Relaxed structures from a DFT study of a free-standing (211) film of 5 cation layers cut from antipolar orthorhombic (Pbca) Hf0.5Zr0.5O2; indexed on a 10.0 × 5.2 × 5.1 Å cell, Hf and Zr in alternate planes, with 3 HF taken up on each face per 90 Å² cell

They can include metastable forms, forms that only their symmetry keeps from distorting, and reference structures, such as a clean host or a free molecule. Many lattices were held, and may come from another functional. Learned potentials proposed many of the starting structures, and made any amorphous part.

A film (6 F, 6 H, 20 Hf, 80 O and 20 Zr atoms), relaxed in r2SCAN+rVV10:
132
Lattice="7.2856 0 0 0.2476 12.3884 0 0 0 30" pbc="T T F"
H 6.719 3.463 7.024
F 5.071 10.69 7.242
H 5.259 9.034 7.394
H 3.215 9.936 7.51
F 1.455 1.758 7.742
O 6.227 3.332 7.84
O 5.207 8.201 7.907
O 2.536 9.526 8.076
F 3.697 3.503 8.299
O 3.359 6.15 8.342
O 6.921 0.059 8.458
O 7.077 5.935 8.493
O 3.41 12.16 8.625
O 7.104 9.945 8.884
Zr 5.135 5.063 8.958
Zr 1.492 11.274 9.035
Hf 5.41 11.453 9.075
Zr 2.989 1.753 9.214
Zr 6.901 7.969 9.222
Hf 7.017 1.996 9.276
Hf 1.677 5.298 9.341
Hf 3.57 8.068 9.296
O 5.014 1.189 9.639
O 1.294 3.349 9.586
O 1.622 7.469 9.765
O 1.39 0.774 10.125
O 5.274 6.938 10.083
O 4.379 9.894 10.067
O 5.818 3.795 10.302
O 3.304 5.012 10.553
O 1.629 10.488 10.861
O 6.183 11.63 11.106
O 0.601 5.573 11.164
O 3.355 2.251 11.275
O 7.022 8.402 11.253
O 6.978 1.908 11.484
O 3.442 8.001 11.462
Zr 5.034 1.019 11.925
O 3.513 12.207 11.877
Zr 1.51 7.265 12.024
Zr 3.437 10.185 12.01
Zr 6.882 4.005 12.083
Hf 1.621 1.199 12.183
Hf 5.379 7.374 12.218
Hf 3.518 4.126 12.32
Hf 7.276 10.345 12.26
O 5.208 5.379 12.481
O 1.527 3.277 12.689
O 5.375 9.526 12.761
O 5.166 2.898 12.992
O 1.747 9.19 12.992
O 2.483 5.876 13.141
O 0.799 12.101 13.062
O 7.097 7.11 13.397
O 5.17 0.216 13.816
O 2.478 1.401 14.096
O 4.373 7.645 14.082
O 7.146 4.399 14.241
O 3.524 10.571 14.161
O 7.192 10.178 14.418
O 3.488 4.029 14.528
O 7.06 1.951 14.82
Zr 1.515 3.178 14.918
Zr 5.25 9.404 14.92
Zr 3.371 6.143 15.043
Zr 7.155 12.317 15.037
Hf 5.42 3.324 15.1
Hf 1.878 9.56 15.103
Hf 3.541 0.072 15.219
Hf 7.275 6.28 15.244
O 1.685 7.531 15.306
O 5.309 5.418 15.622
O 1.864 11.684 15.719
O 1.636 5.072 15.935
O 4.362 1.832 16.026
O 6.262 8.015 16.025
O 5.501 11.306 15.985
O 3.57 9.225 16.306
O 1.642 2.373 16.795
O 6.231 3.525 17.038
O 0.904 9.772 17.007
O 7.029 0.311 17.163
O 3.612 6.549 17.173
O 3.684 12.321 17.397
O 7.252 6.192 17.455
O 3.525 4.091 17.777
Zr 5.272 5.32 17.833
Zr 7.143 8.306 17.922
Zr 1.765 11.524 17.906
Zr 3.4 2.063 17.973
Hf 1.902 5.474 18.048
Hf 5.621 11.676 18.117
Hf 7.301 2.204 18.186
Hf 3.728 8.466 18.184
O 5.459 9.647 18.211
O 1.784 7.555 18.586
O 5.375 1.415 18.71
O 1.746 1.086 18.939
O 5.377 7.224 18.858
O 0.77 4.021 18.988
O 2.8 10.165 18.985
O 7.359 11.268 19.238
O 5.413 4.597 19.715
O 2.77 5.69 19.941
O 7.32 8.598 20.032
O 3.545 2.443 20.118
O 4.751 11.831 20.09
O 7.2 2.04 20.355
O 3.71 8.306 20.441
Zr 1.73 7.489 20.791
Zr 5.276 1.307 20.881
Zr 7.183 4.165 20.939
Hf 5.631 7.621 20.865
Hf 1.874 1.445 21.104
Hf 3.767 4.318 21.06
O 7.286 6.244 21.069
Zr 3.577 10.394 21.121
Hf 7.466 10.521 21.084
O 1.934 11.802 21.115
O 1.832 3.65 21.591
O 5.652 9.499 21.625
O 1.725 9.347 21.715
O 5.483 3.283 21.823
O 4.693 6.082 22.013
O 6.6 12.221 22.022
O 3.634 1.134 22.243
H 3.936 6.44 22.528
F 2.29 6.67 22.535
H 7.008 0.327 22.578
F 0.871 1.424 22.825
H 3.613 0.39 22.874
F 3.784 10.984 22.976

A film (6 F, 6 H, 20 Hf, 80 O and 20 Zr atoms), relaxed in r2SCAN+rVV10:
132
Lattice="7.2856 0 0 0.2476 12.3884 0 0 0 29.9" pbc="T T F"
H 6.711 3.47 6.995
F 5.064 10.698 7.215
H 5.252 9.042 7.366
H 3.208 9.944 7.482
F 1.447 1.766 7.713
O 6.22 3.34 7.811
O 5.2 8.21 7.88
O 2.53 9.534 8.049
F 3.69 3.511 8.267
O 3.352 6.16 8.313
O 6.914 0.067 8.431
O 7.07 5.944 8.465
O 3.402 12.169 8.597
Zr 5.127 5.071 8.931
O 7.097 9.953 8.857
Zr 1.486 11.282 9.009
Hf 5.403 11.461 9.047
Zr 2.981 1.762 9.183
Hf 7.011 2.005 9.247
Zr 6.894 7.977 9.194
Hf 1.671 5.307 9.313
Hf 3.563 8.077 9.269
O 5.007 1.197 9.612
O 1.288 3.357 9.556
O 1.616 7.478 9.739
O 4.372 9.903 10.041
O 1.383 0.783 10.097
O 5.267 6.946 10.056
O 5.812 3.804 10.273
O 3.299 5.018 10.521
O 1.622 10.496 10.835
O 0.595 5.581 11.136
O 6.175 11.637 11.08
O 3.346 2.258 11.245
O 7.014 8.41 11.226
O 3.436 8.01 11.436
O 6.971 1.917 11.455
Zr 5.025 1.027 11.893
O 3.505 12.214 11.852
Zr 1.503 7.274 11.998
Zr 3.431 10.193 11.986
Zr 6.876 4.013 12.058
Hf 1.613 1.209 12.155
Hf 5.372 7.382 12.192
Hf 7.269 10.351 12.233
Hf 3.509 4.134 12.291
O 5.2 5.388 12.455
O 1.521 3.284 12.663
O 5.37 9.534 12.737
O 5.157 2.905 12.96
O 1.741 9.2 12.965
O 0.789 12.109 13.033
O 2.478 5.886 13.109
O 7.09 7.12 13.372
O 5.158 0.225 13.789
O 2.472 1.408 14.07
O 4.37 7.654 14.059
O 3.518 10.577 14.141
O 7.138 4.407 14.211
O 7.186 10.187 14.395
O 3.48 4.034 14.495
O 7.054 1.956 14.77
Zr 1.504 3.181 14.898
Zr 5.247 9.408 14.898
Zr 3.369 6.147 15.013
Zr 7.143 12.332 15.001
Hf 5.408 3.325 15.067
Hf 1.873 9.563 15.077
Hf 3.535 0.086 15.196
Hf 7.268 6.29 15.22
O 1.68 7.54 15.274
O 5.307 5.422 15.597
O 1.853 11.698 15.689
O 1.629 5.079 15.898
O 4.361 1.832 16.008
O 6.256 8.023 16.011
O 5.494 11.319 15.959
O 3.566 9.238 16.289
O 1.625 2.36 16.777
O 6.258 3.531 16.975
O 0.9 9.777 16.981
O 7.019 0.337 17.135
O 3.608 6.581 17.124
O 7.268 6.211 17.43
O 3.67 12.332 17.391
O 3.527 4.085 17.646
Zr 5.255 5.306 17.796
Zr 1.738 11.556 17.846
Zr 7.151 8.312 17.917
Zr 3.379 2.085 17.968
Hf 1.901 5.456 18.004
Hf 3.768 8.464 18.15
Hf 5.63 11.688 18.076
Hf 7.282 2.257 18.188
O 5.469 9.647 18.16
O 1.813 7.579 18.613
O 5.346 1.408 18.705
O 5.393 7.179 18.85
O 2.773 10.164 18.942
O 1.72 1.101 18.952
O 0.826 4.016 18.966
O 7.366 11.28 19.197
O 5.477 4.387 19.571
O 2.97 5.702 19.761
O 7.272 8.661 20.018
O 3.51 2.504 20.118
O 4.809 11.742 20.071
O 7.154 2.087 20.368
O 3.866 8.413 20.476
Zr 1.86 7.478 20.733
Zr 5.238 1.355 20.862
O 0.226 6.264 20.866
Hf 5.708 7.489 20.867
Zr 7 4.239 20.958
Hf 0.215 10.537 21.046
Zr 3.436 10.513 20.982
Hf 1.821 1.605 21.081
Hf 3.719 4.457 21.136
O 1.883 11.804 21.105
O 1.742 3.67 21.578
O 5.168 5.806 21.739
O 1.747 9.313 21.673
O 5.378 3.201 21.848
O 6.576 12.202 21.991
O 6.037 9.248 22.061
O 3.566 1.046 22.175
F 2.631 6.225 22.195
H 6.989 0.302 22.545
F 0.883 1.373 22.832
H 5.465 9.622 22.754
H 3.547 0.415 22.905
F 4.041 10.685 22.878

A film (6 F, 6 H, 20 Hf, 80 O and 20 Zr atoms), relaxed in r2SCAN+rVV10:
132
Lattice="7.2856 0 0 0.2476 12.3884 0 0 0 30" pbc="T T F"
H 1.295 1.22 7.016
F 5.079 10.683 7.243
H 5.255 9.023 7.403
H 3.212 9.933 7.523
O 1.416 1.868 7.716
F 6.22 3.328 7.896
O 5.201 8.196 7.926
O 2.53 9.521 8.085
F 3.745 3.502 8.309
O 6.939 0.044 8.436
O 3.345 6.154 8.354
O 7.055 5.919 8.525
O 3.397 12.158 8.593
O 7.101 9.938 8.898
Zr 5.112 5.072 8.993
Zr 1.496 11.254 9.065
Hf 5.414 11.448 9.075
Zr 2.987 1.746 9.199
Zr 6.894 7.962 9.239
Hf 7.039 1.995 9.25
Hf 1.664 5.296 9.344
Hf 3.561 8.068 9.31
O 5.022 1.177 9.617
O 1.296 3.345 9.614
O 1.614 7.467 9.774
O 1.399 0.755 10.135
O 5.261 6.938 10.102
O 4.369 9.903 10.069
O 5.817 3.809 10.328
O 3.307 5.01 10.553
O 1.63 10.468 10.882
O 6.196 11.624 11.101
O 0.607 5.571 11.176
O 3.367 2.246 11.276
O 7.017 8.397 11.266
O 6.987 1.901 11.477
O 3.439 8.004 11.473
Zr 5.047 1.017 11.92
O 3.523 12.2 11.877
Zr 1.51 7.262 12.038
Zr 3.439 10.182 12.028
Zr 6.89 3.997 12.089
Hf 1.63 1.197 12.183
Hf 5.377 7.371 12.236
Hf 3.527 4.119 12.322
Hf 7.277 10.342 12.275
O 5.209 5.378 12.498
O 1.536 3.272 12.693
O 5.377 9.526 12.773
O 5.176 2.892 12.998
O 1.747 9.186 13.009
O 2.488 5.873 13.147
O 0.805 12.099 13.066
O 7.099 7.108 13.409
O 5.177 0.213 13.816
O 2.483 1.396 14.101
O 4.373 7.647 14.094
O 7.155 4.397 14.248
O 3.527 10.569 14.172
O 7.195 10.177 14.43
O 3.495 4.024 14.53
O 7.066 1.949 14.826
Zr 1.523 3.174 14.923
Zr 5.254 9.403 14.934
Zr 3.376 6.137 15.049
Zr 7.161 12.317 15.042
Hf 5.427 3.321 15.104
Hf 1.882 9.557 15.115
Hf 3.546 0.071 15.223
Hf 7.281 6.275 15.254
O 1.689 7.527 15.316
O 5.315 5.414 15.628
O 1.869 11.682 15.727
O 1.644 5.067 15.942
O 4.368 1.83 16.031
O 6.266 8.012 16.034
O 5.506 11.307 15.991
O 3.574 9.225 16.316
O 1.649 2.37 16.801
O 6.236 3.522 17.045
O 0.908 9.77 17.016
O 7.034 0.309 17.169
O 3.618 6.547 17.18
O 3.69 12.32 17.404
O 7.259 6.188 17.462
O 3.531 4.088 17.783
Zr 5.278 5.317 17.84
Zr 7.149 8.302 17.93
Zr 1.772 11.522 17.913
Zr 3.406 2.06 17.979
Hf 1.909 5.472 18.054
Hf 5.627 11.675 18.124
Hf 7.307 2.202 18.192
Hf 3.735 8.463 18.193
O 5.465 9.645 18.217
O 1.79 7.552 18.593
O 5.381 1.413 18.717
O 1.752 1.084 18.946
O 5.383 7.221 18.866
O 0.777 4.018 18.994
O 2.806 10.163 18.992
O 7.365 11.267 19.245
O 5.419 4.594 19.721
O 2.777 5.687 19.948
O 7.326 8.596 20.039
O 3.551 2.44 20.125
O 4.758 11.828 20.097
O 7.206 2.037 20.361
O 3.716 8.304 20.449
Zr 1.736 7.487 20.797
Zr 5.283 1.304 20.887
Zr 7.19 4.162 20.945
Hf 5.637 7.618 20.873
Hf 1.88 1.443 21.11
Hf 3.774 4.316 21.067
O 7.293 6.242 21.077
Zr 3.583 10.392 21.129
Hf 7.472 10.52 21.091
O 1.94 11.8 21.122
O 1.839 3.648 21.598
O 5.659 9.496 21.633
O 1.731 9.345 21.72
O 5.49 3.281 21.829
O 4.699 6.079 22.02
O 6.607 12.219 22.03
O 3.641 1.132 22.25
H 3.941 6.438 22.534
F 2.297 6.671 22.542
H 7.014 0.325 22.586
F 0.877 1.423 22.833
H 3.619 0.389 22.881
F 3.789 10.98 22.984

A film (6 F, 6 H, 20 Hf, 80 O and 20 Zr atoms), relaxed in r2SCAN+rVV10:
132
Lattice="7.2856 0 0 0.2476 12.3884 0 0 0 29.9" pbc="T T F"
H 6.708 3.456 6.998
F 5.064 10.679 7.227
H 5.253 9.026 7.377
H 3.211 9.93 7.494
F 1.445 1.758 7.723
O 6.219 3.327 7.816
O 5.201 8.194 7.893
O 2.532 9.52 8.061
F 3.688 3.499 8.275
O 3.353 6.147 8.319
O 6.917 0.051 8.437
O 7.07 5.931 8.472
O 3.404 12.155 8.603
Zr 5.127 5.062 8.935
O 7.099 9.939 8.865
Zr 1.487 11.266 9.019
Hf 5.406 11.446 9.056
Zr 2.984 1.747 9.189
Hf 7.012 1.99 9.25
Zr 6.896 7.964 9.206
Hf 1.67 5.295 9.319
Hf 3.565 8.063 9.28
O 5.009 1.182 9.617
O 1.285 3.346 9.567
O 1.617 7.464 9.748
O 1.386 0.769 10.101
O 5.268 6.932 10.068
O 4.374 9.888 10.05
O 5.807 3.791 10.277
O 3.297 5.011 10.529
O 1.624 10.479 10.844
O 0.593 5.571 11.143
O 6.179 11.621 11.086
O 3.349 2.246 11.248
O 7.015 8.397 11.237
O 3.437 7.996 11.447
O 6.971 1.902 11.457
Zr 5.028 1.013 11.897
O 3.507 12.199 11.856
Zr 1.505 7.26 12.009
Zr 3.434 10.178 11.995
Zr 6.876 4.001 12.054
Hf 1.615 1.194 12.157
Hf 5.373 7.372 12.206
Hf 7.27 10.336 12.245
Hf 3.513 4.124 12.294
O 5.202 5.375 12.46
O 1.521 3.274 12.66
O 5.371 9.519 12.751
O 5.16 2.893 12.964
O 1.744 9.185 12.978
O 0.794 12.095 13.037
O 2.478 5.874 13.125
O 7.092 7.111 13.384
O 5.166 0.197 13.783
O 2.478 1.397 14.064
O 4.368 7.641 14.076
O 7.137 4.403 14.208
O 3.522 10.556 14.15
O 7.191 10.168 14.407
O 3.485 4.027 14.499
O 7.052 1.949 14.78
Zr 1.507 3.182 14.879
Zr 5.25 9.393 14.921
Zr 3.365 6.135 15.035
Zr 7.146 12.315 15.004
Hf 5.418 3.336 15.066
Hf 1.879 9.548 15.092
Hf 3.534 0.06 15.18
Hf 7.268 6.279 15.232
O 1.681 7.527 15.299
O 5.307 5.426 15.608
O 1.853 11.672 15.686
O 1.625 5.067 15.914
O 4.383 1.818 15.981
O 6.267 8.018 16.029
O 5.499 11.304 15.965
O 3.567 9.232 16.322
O 1.64 2.329 16.727
O 6.253 3.533 16.989
O 0.91 9.764 17.013
O 7.029 0.294 17.132
O 3.605 6.572 17.156
O 3.673 12.316 17.347
O 7.261 6.183 17.438
O 3.528 4.092 17.63
Zr 5.254 5.335 17.829
Zr 3.416 2.094 17.884
Zr 7.166 8.278 17.936
Zr 1.764 11.505 17.857
Hf 1.89 5.466 18.041
Hf 7.285 2.198 18.112
Hf 5.603 11.683 18.097
Hf 3.749 8.446 18.206
O 5.472 9.661 18.226
O 1.818 7.559 18.632
O 5.369 1.444 18.66
O 1.76 1.08 18.874
O 0.849 3.913 18.938
O 5.416 7.226 18.867
O 2.807 10.175 19.007
O 7.358 11.352 19.251
O 5.413 4.456 19.626
O 2.947 5.641 19.796
O 3.518 2.524 20.038
O 7.39 8.701 20.005
O 4.632 11.94 20.018
O 7.184 1.994 20.369
O 0.198 6.132 20.494
O 3.773 8.261 20.488
Zr 5.228 1.366 20.835
Zr 7.099 4.185 20.837
Zr 1.763 7.467 20.85
Hf 1.891 1.506 20.883
Hf 5.79 7.706 20.897
Hf 3.675 4.381 21.116
Zr 3.618 10.393 21.055
Hf 0.243 10.578 21.072
O 1.878 11.916 21.214
O 5.631 9.677 21.495
O 1.744 3.527 21.602
O 1.837 9.4 21.684
O 5.409 3.264 21.806
O 5.097 5.931 21.899
O 6.49 12.24 22.054
O 3.531 1.233 22.203
F 2.528 6.076 22.24
F 7.247 7.678 22.388
H 5.8 11.832 22.61
H 3.478 0.409 22.73
H 5.096 5.993 22.862
F 3.955 11.155 22.902

A film (6 F, 6 H, 20 Hf, 80 O and 20 Zr atoms), relaxed in r2SCAN+rVV10:
132
Lattice="7.2856 0 0 0.2476 12.3884 0 0 0 29.9" pbc="T T F"
H 6.586 3.368 7.013
F 5.19 10.708 7.285
H 5.38 9.098 7.448
H 3.232 9.918 7.427
F 1.291 1.82 7.777
O 6.102 3.247 7.836
O 5.304 8.245 7.924
O 2.566 9.549 8.03
O 3.429 6.245 8.265
O 3.384 3.722 8.421
O 7.126 5.829 8.424
O 3.383 12.256 8.511
O 7.143 12.334 8.507
F 7.271 9.781 8.77
Zr 5.02 4.947 8.893
Zr 1.586 11.339 9.013
Hf 5.28 11.558 9.096
Zr 2.941 1.924 9.191
Hf 1.801 5.194 9.229
Zr 6.925 7.706 9.185
Hf 6.973 1.96 9.292
Hf 3.593 8.068 9.256
O 4.964 1.22 9.626
O 1.156 3.339 9.745
O 1.66 7.414 9.685
O 4.35 9.957 10.017
O 1.39 0.78 10.101
O 5.274 6.863 10.052
O 5.715 3.767 10.314
O 3.211 5.168 10.635
O 1.613 10.475 10.789
O 0.522 5.618 11.094
O 6.165 11.617 11.064
O 7.026 8.394 11.168
O 3.334 2.286 11.261
O 3.463 8.021 11.404
O 6.943 1.871 11.478
O 3.5 12.204 11.82
Zr 5.007 1.035 11.917
Zr 1.531 7.222 11.948
Zr 6.886 4.02 12.007
Zr 3.431 10.176 11.988
Hf 1.604 1.203 12.152
Hf 5.398 7.365 12.182
Hf 7.27 10.324 12.217
Hf 3.515 4.143 12.319
O 5.201 5.38 12.479
O 1.51 3.281 12.662
O 5.376 9.516 12.719
O 1.747 9.175 12.939
O 5.159 2.897 12.971
O 0.804 12.077 13.016
O 2.446 5.881 13.15
O 7.107 7.13 13.358
O 5.165 0.192 13.773
O 2.484 1.397 14.047
O 4.37 7.644 14.048
O 3.524 10.557 14.126
O 7.136 4.409 14.192
O 7.193 10.163 14.382
O 3.484 4.035 14.493
O 7.056 1.945 14.768
Zr 1.499 3.191 14.867
Zr 5.253 9.391 14.9
Zr 3.37 6.15 15.031
Zr 7.154 12.311 14.988
Hf 5.424 3.344 15.051
Hf 1.879 9.547 15.066
Hf 3.537 0.062 15.171
Hf 7.274 6.285 15.203
O 1.681 7.536 15.301
O 5.312 5.433 15.595
O 1.857 11.671 15.667
O 1.626 5.072 15.902
O 5.504 11.302 15.947
O 4.386 1.82 15.965
O 6.266 8.02 16.009
O 3.571 9.234 16.299
O 1.645 2.329 16.713
O 6.261 3.535 16.975
O 0.912 9.768 16.991
O 7.034 0.294 17.114
O 3.609 6.575 17.145
O 3.677 12.317 17.331
O 7.264 6.187 17.419
O 3.532 4.095 17.614
Zr 5.261 5.338 17.813
Zr 1.768 11.505 17.84
Zr 3.42 2.098 17.867
Zr 7.171 8.28 17.916
Hf 1.891 5.469 18.025
Hf 7.29 2.198 18.096
Hf 5.608 11.685 18.08
Hf 3.754 8.45 18.187
O 5.475 9.663 18.208
O 5.374 1.445 18.644
O 1.822 7.562 18.614
O 5.421 7.229 18.849
O 1.765 1.081 18.858
O 0.852 3.914 18.923
O 2.81 10.176 18.989
O 7.363 11.353 19.234
O 5.417 4.458 19.611
O 2.95 5.643 19.781
O 3.523 2.525 20.022
O 7.395 8.703 19.986
O 4.636 11.941 20.001
O 7.188 1.995 20.353
O 0.201 6.133 20.476
O 3.777 8.263 20.469
Zr 5.233 1.367 20.819
Zr 7.103 4.186 20.821
Zr 1.767 7.468 20.832
Hf 1.896 1.507 20.867
Hf 5.795 7.708 20.878
Zr 3.624 10.394 21.039
Hf 3.679 4.384 21.099
Hf 0.248 10.579 21.055
O 1.883 11.917 21.198
O 5.636 9.679 21.476
O 1.749 3.528 21.586
O 1.842 9.401 21.666
O 5.414 3.266 21.79
O 5.101 5.934 21.882
O 6.495 12.241 22.038
O 3.536 1.233 22.187
F 2.532 6.079 22.224
F 7.252 7.68 22.369
H 5.805 11.833 22.593
H 3.483 0.41 22.714
H 5.098 5.997 22.844
F 3.96 11.153 22.887
